DFT results

At the PBE0-D3(BJ)//ωB97X-D3(BJ) level, the exchange reaction Co(CH2CHCH2)(CO)3(g) + SiH2I2(g) → CoI(CO)3(g) + SiH2ICH2CHCH2(g) (remark: not checked against measurements; part of the path wasn't followed, so the barrier may be higher) shows an activation enthalpy ΔH‡ at 298 K for the singlet pathway from isolated reactants of 96.3 kJ/mol.
According to r2SCAN on HSE06 geometries, a Cu dopant on a Ge site (CuGe) in rutile GeO2 (P42/mnm) (charge -2, spin 1/2, about C2h symmetry, nucleus: Cu with 6 O at 1.95 to 2.05 Å, part of the defect and with the most spin) has a Voronoi atomic spin population ρ of 0.747 electrons.
At the r2SCAN+rVV10 level, thulium-doped ZrO2 in the polar Pca2_1 phase, Tm on 6.25% of cation sites with compensating V_O on 1.56% of O sites (zero stress, one Zr30Tm2O63 SQS supercell, best unconstrained minimum-energy path found for switching 32 f.u.) (remark: 4f levels left out) shows an average volume per cation in the transition-state structure of 34.15 Å3 and a computed bandgap (at the transition state) of 4.2 eV.
At the DFT-HSE06 level, the Zn–Ca complex (ZnGa–CaGa) in beta-Ga2O3 (lowest-energy structure taken separately for each charge) (remark: the pair may not be bound; its two charges lie on unlike sites or axes; not checked against measurements) shows a (−/2−) thermodynamic transition level above the valence band edge of 1.55 eV, a pressure coefficient of ε(-1/-2) − EV of 3 meV/GPa and a d[EC − ε(-1/-2)]/dP of 43 meV/GPa.
According to PBEsol ΔSCF on HSE06 geometries, an N atom (bonded to 1 Al at 1.90 Å and 3 Ga at 1.96 to 1.97 Å; 3.5 Å from the defect's centre; 3.5 Å into the Al0.25Ga0.75N from the interface at the N face (000-1) of Al0.25Ga0.75N) at an N dangling bond (backed by three Ga) with S in place of the N (charge 0; 0.5 Å into the Al0.25Ga0.75N from the interface at the N face (000-1) of Al0.25Ga0.75N) in a stack of Al2O3 on Al0.25Ga0.75N(0001) (remark: atoms' shifts narrowly missed their lab check; one small model of the interface; the glass has partly ordered) has a N 1s binding energy shift referenced to the average in the interior of defect-free Al0.25Ga0.75N of 0.18 eV, an initial-state contribution to the N 1s core-level shift relative to the mean line position inside defect-free Al0.25Ga0.75N of 0.20 eV and a N 1s CLS, final-state term (zero at the mean line inside defect-free Al0.25Ga0.75N) of -0.02 eV.
At the r2SCAN+rVV10 with HSE06 band edges + a polaron self-interaction correction level, a Cu dopant on an Al site (CuAl) in ordered AlSb0.75As0.25 (P-43m) (atomically ordered alloy, growth limit most favourable to defect formation, copper and aluminum chemical potentials of -0.11 and -0.48 eV, respectively, measured from the elements) (remark: not checked against measurements) shows a formation energy in the -1 charge state with the Fermi level at the valence band maximum of 2.14 eV and a defect formation energy with EF halfway between the VBM and CBM of 1.43 eV.
At the RPBE//rev-vdW-DF2 level, the reaction TaH3Cp2(g) + 6 SiH2I2(g) → TaSi2(s) + cyclo[CH(SiH3)CHCHCHCH](g) + 3 SiI4(g) + 5/3 CH3CCH(g) + 31/6 H2(g) (remark: this method missed its lab check, putting depositions too far uphill) shows an electronic contribution to the reaction energy of 1.67 eV, a free energy of reaction, ΔGr, at 200 °C and a partial pressure of 1 bar for each gas of -0.50 eV, a free energy of reaction, ΔGr, at 300 °C and a partial pressure of 1 bar for each gas of -0.93 eV and a free energy of reaction, ΔGr, at 400 °C and a partial pressure of 1 bar for each gas of -1.36 eV.
According to PBEsol on r2SCAN geometries, As_Ti at the (0001) I2 stacking fault in Ti (P63/mmc) (remark: not checked against measurements; the reference site may not be converged) has a segregation energy at the site closest to the fault plane (negative = bound) of -0.385 eV.
At the RPBE//rev-vdW-DF2 level, Cu–CH3N(CH3)CH2C(CH3)O bond scission in Cu(CH3N(CH3)CH2C(CH3)O)* on the Al/Cu-terminated (101) surface of θ-CuAl2, giving Cu* + CH3N(CH3)CH2C(CH3)O* (remark: this method puts whole depositions too far uphill) shows a reaction energy at infinite separation of the adsorbed species of -0.25 eV.
At the HSE06 on r2SCAN geometries level, a Zn atom (bonded to 4 O; 3.71 Å from the defect) at interstitial H (charge +1; as a hydroxyl; nearest metals In at 2.6 Å, In at 2.7 Å, In at 2.7 Å, In at 2.8 Å and In at 2.9 Å) in amorphous In-Zn-O with In:Zn = 1:1 (remark: such values missed their lab check; a learned potential made the glass) shows a ⁶⁷Zn quadrupole coupling constant (C_Q) of 15.7 MHz.
At the LAK on r2SCAN geometries level, an O atom (bonded to 3 In; 3.15 Å from the defect) at an O vacancy (charge +2; the missing O was bonded to 3 In and 1 Ga; nearest metals Ga at 2.0 Å, In at 2.3 Å, In at 2.4 Å, In at 2.9 Å and In at 3.5 Å) in amorphous In-Ga-Zn-O (In:Ga:Zn = 10:1:1) (remark: such values missed their lab check; a learned potential made the glass; includes a lasting rearrangement of the glass) shows a ¹⁷O quadrupole coupling constant (C_Q) of 5.00 MHz.
At the DFT-HSE06 level, an O vacancy near the SiO2/polar-Al0.25Ga0.75N interfaces (depth 5.8 Å in a-SiO2 from interface 2 with the N face (000-1) of Al0.25Ga0.75N, site with 2 Si neighbours) (remark: one site in one model; a nearby site is lower; a lower state of another sort isn't counted; not converged with the cell's size; this method missed its lab check; includes rebonding) shows a configuration-coordinate difference ΔQ between the +2 and 0 charge states of 13.7 amu^½ Å.
At the r2SCAN ΔSCF on r2SCAN+rVV10 geometries level, an O atom (in C4H11O3Si; bonded to C and Si) of the adsorbed product of the step O-Si(OEt)3* + H2O → O-Si(OH)(OEt)2* + EtOH (earlier: Si(OEt)4 binds at O-H and loses OEt as EtOH) on amorphous InGaZnO4 with 6.9 OH per nm² (coverage 0.86 per nm²) (remark: its lab check passed, but had no case like this; one small patch, and a learned potential made the glass; the surface is metastable, as it has a lower form; the product may have lower forms) shows an O 1s binding energy (referenced to the vacuum level of the adsorbate-free surface, calibrated to one measured line) of 536.42 eV, a ΔBE(O 1s) vs. the substrate peak of 1.88 eV, an initial-state part of BE(O 1s) − BE(substrate O 1s) of 0.03 eV and a core-hole screening contribution to the O 1s BE shift relative to the substrate signal of 1.85 eV.
According to PBEsol on r2SCAN geometries, Au diffusion via vacancies in Al3 Ru2 (I4/mmm) (starting from Au_Al + V_Al, lowest-energy pair with Au moved to the Ru site) (remark: the same calculation in r2SCAN missed its lab check; an upper bound) has a Q at fixed vacancy concentration of 0.78 eV.
According to HSE06 on r2SCAN+rVV10 geometries, Be:HfO2 in the non-polar Pbcn phase, with Be on 3.12% of cation sites and compensating V_O on 1.56% of O sites (epitaxially strained to the (111) plane of the polar phase at +2% biaxial strain, in its own lowest-energy orientation, single Hf31BeO63 SQS) (remark: not checked against measurements) has a highest occupied level relative to that of the polar Pca2_1 film, aligned at the anions of -0.20 eV and a CBM relative to the polar Pca21 film's CBM, anion-aligned of 0.01 eV.
At the HSE06-D3(BJ)//r2SCAN+rVV10 level, the etch step CH3Cl(g) → CH3 (on 1 O) + Cl (on 3 Y) (CH3Cl breaking its C-Cl bond) on pristine (111) facet of bixbyite-phase Y2O3 (1.94 nm² surface cell) (remark: not checked against measurements; a lower path may exist) shows an energy barrier from the adsorbed reactants to the transition state of 1.64 eV, a ΔETS vs. isolated reactants of 0.72 eV and a back-reaction barrier of 3.99 eV.
At the DFT-r2SCAN level, an O atom (neighbours Ga at 1.83 Å (which has 3 O), In at 2.10 Å (6 O), In at 2.45 Å (6 O); 2.99 Å from the defect) at an O vacancy (charge +1; the missing O was bonded to 1 In and 2 Ga; nearest metals Ga at 1.6 Å, In at 2.1 Å, Ga at 2.8 Å, In at 3.4 Å and Ga at 3.5 Å) in amorphous In-Ga oxide (In:Ga = 1:1) (remark: not checked against measurements; a learned potential made the glass) shows an oxygen-17 isotropic hyperfine coupling (HFC) of -32.4 MHz, a smallest-magnitude principal value of the ¹⁷O hyperfine tensor of -16.5 MHz, an intermediate-magnitude principal component of the oxygen-17 hyperfine interaction of -17.2 MHz and a largest-magnitude principal value of the ¹⁷O hyperfine tensor of -63.6 MHz.
At the HSE06+D3(BJ) level, the W_Hf defect near the amorphous HfO2/1L WS2 interface (2.3 Å into the amorphous HfO2 from interface 1, at a site bonded to 6 O, Fermi level at the VBM of monolayer WS2, against bcc W and hcp Hf) (remark: one site in one model; a hybrid's energy for a metal is a doubtful reference; not checked against measurements) shows a defect formation energy in charge state +1 of 3.89 eV and a defect formation energy in charge state 0 of 6.56 eV.
According to DFT-r2SCAN, hydrogen-occupied oxygen vacancy (one H) in a-In-Al-Zn-O, metal atomic ratio In:Al:Zn = 3:1:2 (charge: +1, H–In bonds: 1.88 Å and 1.92 Å, nearest O to H: 2.44 Å) (remark: a learned potential made the glass; this method's wavenumbers just missed their lab check) has a largest harmonic wavenumber of the hydrogen vibrations of 1405 cm-1 and a Bader atomic charge of H of -0.45 e.
At the DFT-HSE06 level, P_In defect near the interface between Al2O3 and In-terminated InP(001) (site 0.9 Å inside InP from interface 1, where the upper (001) face of InP, terminated by cations, meets Al2O3, with 2 O and 2 P nearest neighbours) (remark: one site in one model) shows a net spin polarization N↑ − N↓ in charge state -1 of 1 μ_B, a d(P–O), shortest bond of the P atom, q = -1 of 1.535 angstrom, a net atomic charge on the P atom from IAO population analysis, charge state -1 of 1.34 e and a largest atomic Hirshfeld spin population, on P, charge state -1 of 0.17 μ_B.
At the optB88-vdW//rev-vdW-DF2 level, the reaction Ti(N(CH3)2)Cl* → TiCl* + N(CH3)2* on Si/Ti-terminated C54-TiSi2(131) (axes a < b < c) (remark: this method puts whole depositions too far uphill) shows a reaction energy at infinite separation of the adsorbed species of 1.07 eV.
At the RPBE//rev-vdW-DF2 level, the surface reaction RuO4* → RuO3* + O* on the (110) face of CsCl-type RuSi with mixed Ru–Si termination and 7.2 preadsorbed CH3 per nm² (surface cell area 0.97 nm²) (remark: the surface itself rearranges; no saddle, and the path may rise further) shows a barrier along the proposed path, relative to the gas-phase reactant of -1.04 eV.
At the RPBE ΔSCF on r2SCAN+rVV10 geometries level, a Si atom (bonded to 2 H and 2 N, and to 2 Cu of the surface) of intact adsorbed SiH2(NHtBu)2 on pristine copper (111) substrate (surface coverage 0.67 nm⁻²) (remark: its lab check passed, but had no case like this) shows a Si 2p3/2 binding energy (referenced to the Fermi level, calibrated to one measured line) of 100.86 eV.
According to ωB97X-D3(BJ), the gas-phase protolysis SiH2I2 + CH3C(O)OH → SiH2IOC(CH3)(O) + HI has an activation entropy at 298 K and 1 bar relative to the separated reactants on the singlet surface of -180.9 J/(mol K) and a ΔE_ZPE (singlet TS minus separated reactants) of 4.6 kJ/mol.
According to transition-state theory with Eckart tunneling on ωB97M-V//ωB97X-D3(BJ), the protonolysis reaction Ta(CH3O)2Cl3(g) + CH3OH(g) → Ta(CH3O)3Cl2(g) + HCl(g) (remark: this method missed its lab check on rates; overstated, as the saddle lies below the reactants) has a base-10 logarithm of the high-pressure-limit probability of reaction per collision at 100 °C of -3.8, a base-10 logarithm of the high-pressure-limit probability of reaction per collision at 200 °C of -4.1, a base-10 logarithm of the high-pressure-limit probability of reaction per collision at 300 °C of -4.2 and a base-10 logarithm of the high-pressure-limit probability of reaction per collision at 400 °C of -4.3.
According to LAK on r2SCAN geometries, a Ga atom (bonded to 4 O at 1.85 to 1.92 Å) in amorphous In-Ga oxide (In:Ga = 2:1) (defect-free, quenched sample 5) (remark: such values missed their lab check; a learned potential made the glass) has a nuclear quadrupole coupling constant C_Q of ⁷¹Ga of 18.9 MHz.
At the r2SCAN+rVV10 on r2SCAN geometries level, an excess Ni atom in non-crystalline La2Si2O7 (q = +1, mean over supercells) (remark: not checked against measurements; a learned potential made the glass; may be too low, as a lower state was found; a lower path may be missing) shows a migration barrier over 10 Å from the lowest-energy site of 1.72 eV.
According to RPBE//r2SCAN+rVV10, an originally pristine α-quartz SiO2(0001) siloxane surface that has adsorbed 3.5 HCl per square nanometer (1.44 nm² surface cell) (remark: a rebuilt layer, which a real surface needn't reach) has a change in vacuum level on surface modification, aligned to the potential in the slab interior of -0.52 eV.
At the RPBE on rescaled r2SCAN geometries level, a freestanding 1.29 nm (001) film of Pt2 Si1 (I4/mmm) (9 atomic layers, Si-terminated on both sides, T = 300 K, transport along [110]) (remark: not checked against measurements) shows a G_ball/W (ΔEF = -0.2 eV) of 8.62 G₀/nm, a G_ball/W (ΔEF = -0.1 eV) of 8.27 G₀/nm, a G_ball/W (ΔEF = +0.1 eV) of 6.91 G₀/nm and a G_ball/W (ΔEF = +0.2 eV) of 7.20 G₀/nm.
At the r2SCAN+rVV10 on rev-vdW-DF2 geometries level, an ordered monolayer of the thiol C4H10S (R-SH → RS* + ½ H2, R = butyl) on bare (100) surface of TiC (remark: this kind of calculation missed its lab check) shows an energetically most favorable coverage on a per-molecule basis (out of 3.57, 4.29 and 5.36) of 3.57 molecules/nm².
According to r2SCAN on HSE06 geometries, a Tc dopant on a Ti site (TcTi) in rutile (TiO2) (charge +1, spin 1, about C2 symmetry, nucleus: Ti with 6 O at 1.91 to 2.07 Å, 3.63 Å from the atom with the most spin, mean of 2 alike) (remark: not checked against measurements) has a quadrupole coupling constant eQV_zz/h for titanium-47 of -21.9 MHz.
At the RPBE//r2SCAN+rVV10 level, the removal of one surface atom as GeCl(g) on Ge(111), with one H on each top Ge atom, after replacing 7.2 H per nm² by Cl (1.25 nm² cell) (remark: not checked against measurements; an upper bound) shows a removal energy of the most easily removed site found, with surface species providing any ligands of 2.72 eV.